[DFT-r2SCAN] Sc4Zr3O12 (P-1), 600 K: cutoff frequency for 50% of the phonon heat transport in 100 nm grains = 67 cm⁻¹, cutoff frequency for 90% of the phonon heat transport in 100 nm grains = 294 cm⁻¹
[DFT-r2SCAN] ZnCoON (P4/nmm), at 300 K: cutoff frequency for 50% of the phonon heat transport in 100 nm grains = 123 cm⁻¹, cutoff frequency for 90% of the phonon heat transport in 100 nm grains = 311 cm⁻¹
[DFT-r2SCAN] ZnPtF6 (P-31c), 600 K: cutoff frequency for 50% of the phonon heat transport in 100 nm grains = 58 cm⁻¹, cutoff frequency for 90% of the phonon heat transport in 100 nm grains = 169 cm⁻¹
[r2SCAN+rVV10] MnGaAlSe4 (I-4), at 300 K: cutoff frequency for 50% of the phonon heat transport in 100 nm grains = 48 cm⁻¹, cutoff frequency for 90% of the phonon heat transport in 100 nm grains = 104 cm⁻¹
[DFT-r2SCAN] K2Ag2GeS4 (Fddd), 300 K: cutoff frequency for 50% of the phonon heat transport in 100 nm grains = 41 cm⁻¹, cutoff frequency for 90% of the phonon heat transport in 100 nm grains = 272 cm⁻¹
[DFT-r2SCAN] ZnSeO4 (Cmcm), 600 K: cutoff frequency for 50% of the phonon heat transport in 100 nm grains = 75 cm⁻¹, cutoff frequency for 90% of the phonon heat transport in 100 nm grains = 264 cm⁻¹
[DFT-r2SCAN] Cu2HgSnSe2S2 (Fmm2), at 300 K: cutoff frequency for 50% of the phonon heat transport in 100 nm grains = 35 cm⁻¹, cutoff frequency for 90% of the phonon heat transport in 100 nm grains = 96 cm⁻¹
[r2SCAN+U] TiVO3 (R-3), at 300 K: cutoff frequency for 50% of the phonon heat transport in 100 nm grains = 125 cm⁻¹, cutoff frequency for 90% of the phonon heat transport in 100 nm grains = 274 cm⁻¹
[DFT-r2SCAN] Sm3WO6(BO3) (P63), at 600 K: cutoff frequency for 50% of the phonon heat transport in 100 nm grains = 53 cm⁻¹, cutoff frequency for 90% of the phonon heat transport in 100 nm grains = 228 cm⁻¹
[DFT-r2SCAN] SrDy2O4 (Pnma), at 600 K: cutoff frequency for 50% of the phonon heat transport in 100 nm grains = 70 cm⁻¹, cutoff frequency for 90% of the phonon heat transport in 100 nm grains = 162 cm⁻¹
[r2SCAN+U] SrFe3(P2O7)2 (P21/c), 600 K: cutoff frequency for 50% of the phonon heat transport in 100 nm grains = 65 cm⁻¹, cutoff frequency for 90% of the phonon heat transport in 100 nm grains = 216 cm⁻¹
[DFT-r2SCAN] Cu6TiMoSe8 (P-42m), at 600 K: cutoff frequency for 50% of the phonon heat transport in 100 nm grains = 41 cm⁻¹, cutoff frequency for 90% of the phonon heat transport in 100 nm grains = 74 cm⁻¹
[r2SCAN+U] Ca2MnRhO6 (P21/m), 300 K: cutoff frequency for 50% of the phonon heat transport in 100 nm grains = 106 cm⁻¹, cutoff frequency for 90% of the phonon heat transport in 100 nm grains = 250 cm⁻¹
[DFT-r2SCAN] Tb2GeB2O8 (Pbcn), 600 K: cutoff frequency for 50% of the phonon heat transport in 100 nm grains = 76 cm⁻¹, cutoff frequency for 90% of the phonon heat transport in 100 nm grains = 506 cm⁻¹
[r2SCAN+rVV10] In2SnSe (I-42d), 300 K: cutoff frequency for 50% of the phonon heat transport in 100 nm grains = 36 cm⁻¹, cutoff frequency for 90% of the phonon heat transport in 100 nm grains = 90 cm⁻¹
[DFT-r2SCAN] Ba2Bi2Si4O13 (C2/c), 300 K: cutoff frequency for 50% of the phonon heat transport in 100 nm grains = 45 cm⁻¹, cutoff frequency for 90% of the phonon heat transport in 100 nm grains = 307 cm⁻¹
[DFT-r2SCAN] barytocalcite BaCa(CO3)2, 300 K: cutoff frequency for 50% of the phonon heat transport in 100 nm grains = 51 cm⁻¹, cutoff frequency for 90% of the phonon heat transport in 100 nm grains = 226 cm⁻¹
[DFT-r2SCAN] Na3RhCl6 (P-31c), at 300 K: cutoff frequency for 50% of the phonon heat transport in 100 nm grains = 33 cm⁻¹, cutoff frequency for 90% of the phonon heat transport in 100 nm grains = 125 cm⁻¹
[DFT-r2SCAN] PtF4 (Fdd2), 600 K: cutoff frequency for 50% of the phonon heat transport in 100 nm grains = 43 cm⁻¹, cutoff frequency for 90% of the phonon heat transport in 100 nm grains = 132 cm⁻¹
[DFT-r2SCAN] BaGaGeH (P3m1), 600 K: cutoff frequency for 50% of the phonon heat transport in 100 nm grains = 67 cm⁻¹, cutoff frequency for 90% of the phonon heat transport in 100 nm grains = 127 cm⁻¹
[DFT-r2SCAN] SrZrSi3O9 (P-6c2), 600 K: cutoff frequency for 50% of the phonon heat transport in 100 nm grains = 74 cm⁻¹, cutoff frequency for 90% of the phonon heat transport in 100 nm grains = 429 cm⁻¹
[r2SCAN+rVV10] AgGaGeSe4 (I-4), 600 K: cutoff frequency for 50% of the phonon heat transport in 100 nm grains = 32 cm⁻¹, cutoff frequency for 90% of the phonon heat transport in 100 nm grains = 75 cm⁻¹
[r2SCAN+rVV10] BaFe2Se3 (Pmc21), 300 K: cutoff frequency for 50% of the phonon heat transport in 100 nm grains = 48 cm⁻¹, cutoff frequency for 90% of the phonon heat transport in 100 nm grains = 203 cm⁻¹
[DFT-r2SCAN] Sr3UZr2N6 (C2/m), at 300 K: cutoff frequency for 50% of the phonon heat transport in 100 nm grains = 91 cm⁻¹, cutoff frequency for 90% of the phonon heat transport in 100 nm grains = 179 cm⁻¹